Calculations on AcBiGe [No. 63] with r²SCAN+rVV10 yield a formation energy per atom of -0.81 eV atom⁻¹.
Calculations on BaRaS2 [No. 166] with DFT-HSE06 yield a formation energy per atom of -2.22 eV atom⁻¹.
Calculations on GaPtSi [No. 62] with DFT-PBE yield a formation energy per atom of -0.53 eV atom⁻¹.
With DFT-HSE06, we obtain for KSnGeH [P3m1] a formation energy per atom of -0.12 eV atom⁻¹.
Calculations on CaBe2N2 [P-3m1] with DFT-HSE06 yield a formation energy per atom of -1.06 eV atom⁻¹.
Calculations on antiperovskite Ce3InN with DFT-r2SCAN yield a formation energy per atom of -1.00 eV atom⁻¹.
Calculations on Sb2SrZn [No. 139] with r²SCAN+rVV10 yield a formation energy per atom of -0.69 eV atom⁻¹.
With DFT-r2SCAN, we obtain for CsO4RbSe [No. 164] a formation energy per atom of -1.52 eV atom⁻¹.
With DFT-r2SCAN, we obtain for CIn2Pb5Zr2 [No. 166] a formation energy per atom of -0.30 eV atom⁻¹.
With DFT-PBE, we obtain for Li2AgPb [Fm-3m] a formation energy per atom of -0.26 eV atom⁻¹.
With DFT-r2SCAN, we obtain for Sm2VO4(PO4) [C2/m] a formation energy per atom of -3.27 eV atom⁻¹.
With DFT-PBEsol, we obtain for AuMg2Sn2 [No. 115] a formation energy per atom of -0.21 eV atom⁻¹.